With DFT (r2SCAN), we obtain for PbRhSr (C2/m) a resistivity times mean free path along worst axis of 60.5 ×10⁻¹⁶ Ω m².
Calculations on Fe2ErGe2 (I4/mmm) with DFT (r2SCAN) yield a shear modulus of 57.1 GPa, a Young's modulus of 147 GPa, a Poisson ratio of 0.29, a density of 8.59 g/cm³, a hydrostatic bulk modulus of 116 GPa and a universal anisotropy index of 0.39.
Calculations on RuMnLaC2 (I-4m2) with DFT (r2SCAN) yield a states at the Fermi level of 0.44 per eV per atom.
Calculations on C20H14MnO10 (P-1) with r²SCAN+rVV10 yield a hole mass (along [110]) of 4.8 m_e.
With DFT (r2SCAN), we obtain for BeW4B3 (Pmm2) an absorption of a small sphere in water (400 to 700 nm) of 15 μm²/μm³ and an absorption of a small sphere in water (700 to 1350 nm) of 4.4 μm²/μm³.
Calculations on AgFe2Cl8 (C2/m) with r²SCAN+U+rVV10 yield a volume of 25.8 Å³/atom.
With r²SCAN+rVV10 shifted to the HSE06 gap, we obtain for Tl2RbHCl4 (Fmm2) a refractive index at 589 nm (along a) of 1.97, a refractive index at 589 nm (along b) of 1.77 and a refractive index at 589 nm (along c) of 1.89.
Calculations on Hf4Fe4Si7 (I4/mmm) with DFT (r2SCAN) yield a nearest neighbours (Si–Si) of 2.36 Å, a nearest neighbours (Fe–Si) of 2.37 Å and a nearest neighbours (Hf–Si) of 2.73 Å.